{"compound": "KMnTe2", "space_group": "I-4m2", "system": "(100) surface, 4.3 Å film", "method": "TM", "calculated energy band gap [eV]": 0.00}